## the gas-phase reaction BMe2Br → BMe2 + Br
r²SCAN-D4//PBE0-D3(BJ) results
remark: not checked against measurements
bond dissociation enthalpy at 298 K: 431.5 kJ/mol

## gas-phase reaction Se(SiH3)2 → Se(SiH3) + SiH3
CCSD(T)//PBE0-D3(BJ) results
bond dissociation enthalpy at 298 K: 319.4 kJ/mol

## the gas-phase reaction Ru(CO)4(PH3) → Ru(CO)3(PH3) + CO
PBE0-D3(BJ) results
remark: this method missed its lab check
bond dissociation enthalpy at 298 K: 145.6 kJ/mol
reaction entropy at 298 K and 1 bar: 151 J/(mol K)

## gas-phase reaction Mo(NtBu)2H2 → Mo(NtBu)2H + H
CCSD(T)//PBE0-D3(BJ) results
remark: not checked against measurements
bond dissociation enthalpy at 298 K: 305.5 kJ/mol

## gas-phase reaction GeH2F2 → GeHF2 + H
r²SCAN-D4//PBE0-D3(BJ) results
bond dissociation enthalpy at 298 K: 335.2 kJ/mol

## gas-phase reaction Fe(acnac)3 → Fe(acnac)2 + acnac, acnac: 4-methylamino-3-penten-2-onato
ωB97M(2)//PBE0-D3(BJ) results
remark: not checked against measurements; the functionals disagree widely; far from the other functionals; a ground state's spin is unsure
bond dissociation enthalpy at 298 K: 262.0 kJ/mol

## gas-phase reaction InMe2(CF3) → InMe2 + CF3
r²SCAN-D4//PBE0-D3(BJ) results
remark: not checked against measurements
bond dissociation enthalpy at 298 K: 245.9 kJ/mol

## gas-phase reaction Si(NEt2)(OMe)3 → Si(NEt2)(OMe)2 + OMe
r²SCAN-D4//PBE0-D3(BJ) results
remark: not checked against measurements
bond dissociation enthalpy at 298 K: 473.5 kJ/mol